Computed values

## Hf₂Cu₃ in I4/mmm
DFT-r2SCAN results
mean Bader charge (Hf): 1.35 e
mean Bader charge (Cu): -0.90 e

## ZrNb₃ in Cmcm
DFT-r2SCAN results
mean Bader charge (Zr): 0.80 e
mean Bader charge (Nb): -0.27 e